Computed values

Within DFT (PBEsol), the neutral V(Mg) defect (next to 2 In and 10 Mg) in tetragonal Mg8In (I4/mmm) (27-atom supercell) is found to have an average DOS within approximately ±0.4 eV of the Fermi level of 0.436 states/eV per atom.
Within DFT-LDA, a (11-20)-oriented trigonal ordered Rb0.5K0.5ZnP surface (P-3m1) (8.1 Å thick film) (remark: doubtful: it includes the strain energy of another functional's geometry) is found to have a surface energy γ of 0.68 J m-2.
The Ti(Nb) defect in hexagonal Nb2Mn3Ge (P6_3/mmc) (substitution level 1/12) was studied in r2SCAN meta-GGA (remark: doubtful), where its a equals 4.933 Å, its cell length c equals 8.014 Å, its average of the 16 shortest interatomic distances from the doping site equals 2.922 Å and its relative change in volume per atom equals 0.233 %.
Within vdW-DF3-opt1, triclinic Ca2Au4SO7 (P1) (middle dopant–dopant configuration) is found to have a calculated largest spacing between adjacent energy levels near the Fermi level of 1.443 eV and a calculated occupied-unoccupied gap of 1.443 eV.
orthorhombic IrAlO4 (Cmmm) was studied in DFT (PBEsol) (remark: without LO-TO splitting), where its highest optical phonon frequency at Γ equals 818 1/cm.
The (10-10) surface of C14 Laves phase ScTc2 (P63/mmc) (9.0 Å film) was studied in GAM, where its average DOS within approximately ±0.2 eV of the Fermi level equals 0.938 states/eV per atom.
The Se(Te) defect (site 3 of 3) in 1T'-TaTe2 (substitution level 1/18) was studied in HSE06+D3(BJ), where its energy of substitution equals -0.70 eV.
Within HISS+SOC, a (100)-oriented triclinic HgTl4S2 surface (P-1) (11.6 Å thick film) is found to have a VBM depth below vacuum of 4.96 eV.